Calculated properties

tetragonal Sr2Au3GaGe4 in P-4m2 by DFT (r2SCAN) → average partial charge on strontium by Bader partitioning 1.44 e, average partial charge on gold by Bader partitioning -0.94 e, average partial charge on gallium by Bader partitioning 0.17 e, average partial charge on germanium by Bader partitioning -0.06 e
rhombohedral MgZr2Al3 in R-3m by DFT (r2SCAN) → average partial charge on magnesium by Bader partitioning 1.50 e, average partial charge on zirconium by Bader partitioning 0.82 e, average partial charge on aluminum by Bader partitioning -1.04 e